Computed values

Sc2Zr2Ag (I4/mmm) by hybrid DFT (HSE06) → density of states within about 0.2 eV of the Fermi level 1.032 states/eV per atom
K2Lu4TaNbO12 (Cm) by DFT (r2SCAN) → density 7.692 g/cm³, mean distance to the nearest neighbour 2.066 Å, lattice constant a 12.14 Å, lattice constant b 5.493 Å, lattice constant c 8.368 Å, β of the conventional cell 105.8 °